Calculated properties

We ran PBE on the (001) surface of ferruccite (NaBF4) in Cmcm (13.8 Å film) and found that its calculated energy gap is 7.5 eV.
When a (001) slab of PdPtS₂Se₂ in P2₁/c, No. 14 (11.2 Å thin film) is calculated with HSE06@PBE, the E_vac − E_VBM is 5.3 eV.
We ran PBEsol on a (110) slab of GaLi₂Rh in F4̄3m, No. 216 (6.3 Å thin film) (remark: doubtful) and found that its electronic DOS in a window of about ±0.2 eV centered on the Fermi energy is 0.222 states/eV per atom.
When a (112̄0) slab of L11 CuNi (6.2 Å thin film) is calculated with PBEsol, the mean nearest-neighbour distance is 2.394 Å, the vertical distance between the film's topmost and bottommost nuclei is 4.920 Å and the minimum interatomic distance is 2.336 Å.
When KNaSe in F4̄3m, No. 216 is calculated with PBEsol, the unit-cell parameter a is 7.242 Å, the ρ is 2.466 g cm⁻³, the mean nearest-neighbour distance is 3.136 Å and the minimum interatomic distance is 3.136 Å.
When vacancy-ordered double perovskite rubidium hafnium chloride in Fm3̄m, No. 225 is calculated with HSE06, the calculated energy gap is 5.5 eV.
We ran PET-OMat-S (machine-learned potential) on V_In⁰ (next to 4 Sb) in ordered InP₀.₂₅Sb₀.₇₅ in Pmm2, No. 25 (32-atom cell, chemical potentials of the pure elements) and found that its energy of formation is 2.1 eV.
When a free-standing 2D crystal of α-tin monoxide (3L) is calculated with WC, the E_vac − E_VBM is 4.2 eV. Experiment gives SnO (P4/nmm) an ionisation energy of 4.65 eV (film, p-type, measured in air, photoelectron spectroscopy in air).
When V_Br⁰ in a sheet of CaBr₂ (calcium bromide) (36 atoms per supercell) is calculated with PBE (remark: doubtful), the E_vac − E_VBM is 4.0 eV.
When Co₃Pd in Imm2, No. 44 is calculated with MEAM (force field) (remark: without LO-TO splitting), the maximum zone-center phonon frequency (no LO-TO splitting) is 327 cm^-1.
When ordered Hg₀.₅Zn₀.₅S in R3m, No. 160 is calculated with r2SCAN, the atomic volume is 23 Å³ per atom.
We ran PBEsol on CuW in P4/nmm, No. 129 and found that its ΔH_f is 0.3 eV atom⁻¹.
When a (112̄0) slab of ordered Sn₀.₅Ge₀.₂₅Si₀.₂₅ in P3m1, No. 156 (hydrogen-terminated film, 6.4 Å thick) is calculated with PBEsol, the E_vac − E_VBM is 5.0 eV.
When Ge substituting for Al (site 1 of 2) in Nb3Mo3Al2 in Pmm2 (12.5% Ge) is calculated with PBEsol, the unit-cell parameter a is 5.026 Å, the b is 5.030 Å, the c-axis lattice parameter is 5.022 Å, the avg. dopant–NN distance (12 neighbors) is 2.805 Å and the per-atom volume change ΔV/V_0 is -0.215 %.
When Ga_Cu⁰ in CuGaI₄ in I4̄, No. 82 (30-atom cell, chemical potentials of the pure elements) is calculated with PBEsol, the energy of formation is 0.5 eV.
We ran PBEsol on a (010) slab of ordered Zr₀.₅Ti₀.₅Si in Pmn2₁, No. 31 (20.3 Å thin film) and found that its electron work function is 2.7 eV.